ScH$_2$F [No. 123] / PBE / crystallographic density D$_x$ 1.778 g/cc / average nearest-neighbour interatomic distance 1.969 Å / lattice parameter a 3.901 Å / c-axis lattice parameter 4.050 Å / ⟨d⟩ from the Sc site to its 4 NNs 1.951 Å